DFT results

Within HSE06, a pair made of a P atom occupying a Si lattice site and a S atom occupying an O lattice site in α-quartz silicon(IV) oxide (in its lowest form at each charge) (remark: the pair may not be bound; the supercell may bias an open shell's anisotropy; a charge isn't stable at this strain; not checked against measurements) is found to have a ΔE^f (q = +2, EF = Ev, hydrostatic, ΔV/V0 = +1.5%) of 16 meV and a formation energy at +2% (001) biaxial strain relative to the unstrained crystal, charge state +2, Fermi level at the valence band maximum of 84 meV.